Simulation summary

KTiS2 (space group P-3m1, trigonal) was studied in r2SCAN, where its lowest Γ-point phonon frequency excluding acoustic modes (imaginary reported as negative) equals 111.7 cm-1.
Within PBEsol, anti-CdI2-type tantalum hemicarbide (3 GPa) is found to have a volume strain ε_V of -1.068 %.
Within rSCAN, LaH3 (space group Fm-3m) (remark: doubtful: the gap is so narrow that the bands may be crossed or inverted) is found to have a calculated minimum direct band gap of 0.250 eV. Experimentally, it has an optical gap of 1.87 eV.
AlBN2 (space group R3m, rhombohedral) (under biaxial strain of -0.8% in the (0001) plane) was studied in HSE06@PBE, where its calculated energy gap equals 4.40 eV.